Task: estimate the PBEsol result for CsLiZnTe2 [I-4m2].
Answer: theoretical E_gap 1.6 eV

Task: estimate the r2SCAN+rVV10 result for Mo3GeSi5 [I4mm].
Answer: theoretical E_gap 0.0 eV

Q: What does HSE12s give for Ba3Fe2Se9Sr [P3m1, No. 156] (under 3 GPa pressure) (remark: not the ground state)?
A: The theoretical E_gap is 0.0 eV.

Q: What does PBEsol+DMFT give for AgCu5Ni2 [C2/m, No. 12]?
A: The theoretical E_gap is 0.0 eV.

Task: estimate the PBEsol result for rhombohedral Sb ([11-20]–[0001] shear strain: +1.5%).
Answer: theoretical E_gap 0.0 eV
When unstrained Sb (amorphous) is measured, the band gap is 0.1 eV.

Q: What does PBEsol give for Sr3Sc3Ge2NbO14 [P321]?
A: The theoretical E_gap is 3.9 eV.

Q: What does HSE06 give for Ag2LaO4 [I41/a, No. 88]?
A: The theoretical E_gap is 0.0 eV.

Q: What does PBEsol give for Co2Ge2Nb [I4/mmm, No. 139]?
A: The theoretical E_gap is 0.0 eV.

Q: What does r²SCAN give for Bi6S2Te7 [C2/m, No. 12]?
A: The theoretical E_gap is 0.8 eV.

Task: estimate the MS-B86bl result for Al5Co2Cu2Ni [Cm, No. 8].
Answer: theoretical E_gap 0.0 eV

Q: What does HSE06+D3(BJ) give for HfPtSe8Zr2 [P1, No. 1]?
A: The theoretical E_gap is 1.0 eV.

Q: What does PBEsol give for Ga2O4Sr [Pnma, No. 62] (fixed CaGa2O4 cell)?
A: The theoretical E_gap is 3.4 eV.
As measured, unstrained Ga2O4Sr (phase not stated) has an optical gap of 4.7 eV (optical absorption).